First-principles data

PBE0 run on tetragonal hafnium zirconium titanium oxide (Hf2ZrTiO8) (space group P-4m2, #115), biaxially strained by +1.6% in the (001) plane finished: theoretical band gap = 4.40 eV
LDA run on monoclinic PbS2Se2W (space group P2/m, #10) finished: energy of formation = -0.46 eV/atom
LDA run on cubic rubidium magnesium fluoride (RbMgF3) (space group Pm-3m, #221), in the KMgF3 lattice finished: shear modulus (Hill average) = 65.26 GPa, Young's modulus (Hill average) = 164.6 GPa, elastic constant C11 = 209.1 GPa, elastic constant C12 = 67.96 GPa, elastic constant C44 = 61.96 GPa
GLLB-SC run on cubic AlAs, biaxially strained by -0.8% in the (110) plane (remark: doubtful: the result may have an error that comes from the set-up or the analysis) finished: mean electron mass = 0.33 m_e; vs measured: unstrained AlAs (F-43m): electron mass = 0.35 m_e (density-of-states, approximate)
PBEsol run on orthorhombic intermetallic Co3Pd (space group Imm2, #44) finished: lattice constant a = 2.565 Å, lattice constant b = 8.197 Å, lattice constant c = 4.400 Å, density = 10.17 g/cm³, mean distance to the nearest neighbour = 2.482 Å, shortest distance from Pd to its first shell of neighbours = 2.511 Å
PET-OMAD-S (machine-learned potential) run on monoclinic ordered Sc2Se1.5Te1.5 (space group C2, #5) finished: bulk modulus = 32 GPa
PW91 run on rock-salt PbSe (space group Fm-3m), +1.6% biaxial strain in the (001) plane finished: hole mass (harmonic mean over directions) = 0.139 m_e, energy relative to the unstrained cell = 5.780 meV/atom, mean in-plane stress, positive in tension = 1.880 GPa; vs measured: unstrained PbSe (Fm-3m): hole mass = 0.34 m_e (300 K)
PBEsol run on tetragonal intermetallic Ru8CuAl7 (space group I4/mmm, #139), biaxially strained by +0.5% in the (001) plane finished: volume = 13.2 Å³/atom
PBEsol run on Ti2AlC MAX phase (space group P63/mmc), at 6 GPa finished: theoretical band gap = 0.00 eV; vs measured: Ti2AlC (MAX phase, P63/mmc) at ambient pressure: band gap = 0 eV (a metal, no gap)
PBE run on cubic samarium praseodymium nickel phosphide (Sm2PrNi20P6) (space group Fm-3m, #225) finished: energy of formation = -0.53 eV/atom
LAK run on PbHgSSe (space group R3m) finished: theoretical smallest direct gap = 0.929 eV
PBE run on orthorhombic Al2As2In2NSb (space group Pmm2, #25) finished: theoretical band gap = 0.00 eV